Computed values

Q: What does HSE06 hybrid DFT give for the complex formed by a Si substitutional on As and a Si substitutional on As in GaAs (gallium monoarsenide) (charge -1, spin 1/2, about C2v symmetry, nucleus: As with 4 Ga at 2.45 to 2.49 Å, 4.01 Å from the atom with the most spin, mean of 2 alike) (remark: probably depends on the cell's size; the isotropic part lacks core polarization; in a test radical the isotropic part was over 25% off the all-electron value)?
A: The principal ⁷⁵As hyperfine value (smallest in size) is -0.36 MHz, the principal ⁷⁵As hyperfine value (middle in size) is 0.72 MHz and the principal ⁷⁵As hyperfine value (largest in size) is 59.1 MHz.